{"compound": "B1 magnesium oxide (100)/rhombohedral NaScO2(10-14) heterostructure", "method": "r²SCAN+rVV10 with HSE06 band edges", "valence-band edge of the film above that of the substrate [eV]": -0.0308, "conduction-band edge of the film above that of the substrate [eV]": 0.875}
{"compound": "R-3m BaTiF6(11-20) on R-3m SrNiF6(10-10)", "method": "r²SCAN+rVV10 with HSE06 band edges", "valence-band edge of the film above that of the substrate [eV]": 0.0578, "conduction-band edge of the film above that of the substrate [eV]": 2.86}
{"compound": "Fm-3m ScN(100) on Pmc21 AlGaN2(010) [wurtzite (10-10)]", "method": "r²SCAN+rVV10 with HSE06 band edges", "valence-band edge of the film above that of the substrate [eV]": 1.78, "conduction-band edge of the film above that of the substrate [eV]": -1.68}
{"compound": "monoclinic gallium oxide (100)/cubic cobalt chromite (100) heterostructure", "method": "r²SCAN+rVV10 with HSE06 band edges", "valence-band edge of the film above that of the substrate [eV]": -0.196, "conduction-band edge of the film above that of the substrate [eV]": 0.118}